PdSeS [P212121] | r2SCAN+rVV10 | density 5.86 g/cm3 | energy relative to the most stable decomposition products 14 meV/atom | cohesive energy 3.73 eV atom⁻¹
Cs3NiO3 [P-1, no. 2] | r2SCAN+U | density 4.95 g/cm3
Rb7Pb7O9(BO3) [R3] | DFT-r2SCAN | density 5.80 g/cm3 | energy relative to the most stable decomposition products 45 meV/atom | cohesive energy 3.91 eV atom⁻¹
RuSi2 [Cmce, no. 64] | DFT-r2SCAN | density 6.25 g/cm3 | energy relative to the most stable decomposition products -47 meV/atom | cohesive energy 5.78 eV atom⁻¹
V4SiC3 [P63/mmc, no. 194] | DFT-r2SCAN | density 5.52 g/cm3 | energy relative to the most stable decomposition products 66 meV/atom | cohesive energy 6.34 eV atom⁻¹ | DOS at the Fermi level 0.71 per eV per atom
Ca3SnSe2S2 [P4/mmm, no. 123] | r2SCAN+rVV10 | density 3.88 g/cm3 | energy relative to the most stable decomposition products 45 meV/atom | cohesive energy 4.61 eV atom⁻¹
MgAl2SiAs4 [Pmn21, no. 31] | DFT-r2SCAN | density 3.64 g/cm3 | energy relative to the most stable decomposition products 9 meV/atom | cohesive energy 3.65 eV atom⁻¹
beta-ruthenium tetraphosphide [P-1, no. 2] | DFT-r2SCAN | density 4.79 g/cm3 | energy relative to the most stable decomposition products -45 meV/atom | cohesive energy 4.50 eV atom⁻¹ [observed: density = 4.84 g/cm³ (h (triclinic), 298 K, X-ray density)]
MgTi2NbN4 [Cmmm, no. 65] | DFT-r2SCAN | density 5.65 g/cm3 | energy relative to the most stable decomposition products 91 meV/atom | cohesive energy 6.15 eV atom⁻¹ | DOS at the Fermi level 0.39 per eV per atom
Hf3TlC2 [P63/mmc] | DFT-PBEsol | density 13.49 g/cm3 | energy relative to the most stable decomposition products -10 meV/atom | DOS at the Fermi level 0.24 per eV per atom
MgHfH4 [P63mc, no. 186] | DFT-r2SCAN | density 6.70 g/cm3 | energy relative to the most stable decomposition products 17 meV/atom | cohesive energy 3.33 eV atom⁻¹ | DOS at the Fermi level 0.11 per eV per atom
KNaSn2Cl6 [R3, no. 146] | r2SCAN+rVV10 | density 2.84 g/cm3 | energy relative to the most stable decomposition products 50 meV/atom | cohesive energy 3.28 eV atom⁻¹
Hg2In3 [I4/mmm, no. 139] | DFT-r2SCAN | density 9.71 g/cm3 | energy relative to the most stable decomposition products 35 meV/atom | cohesive energy 1.61 eV atom⁻¹ | DOS at the Fermi level 0.45 per eV per atom
Mg2CdN2 [I4/mmm, no. 139] | DFT-r2SCAN | density 3.64 g/cm3 | energy relative to the most stable decomposition products 110 meV/atom | cohesive energy 3.32 eV atom⁻¹
W3B4 [Immm, no. 71] | DFT-r2SCAN | density 14.64 g/cm3 | energy relative to the most stable decomposition products 127 meV/atom | cohesive energy 7.20 eV atom⁻¹ | DOS at the Fermi level 0.36 per eV per atom
CuAlSi2P4 [I-4, no. 82] | DFT-r2SCAN | density 3.04 g/cm3 | energy relative to the most stable decomposition products -9 meV/atom | cohesive energy 4.20 eV atom⁻¹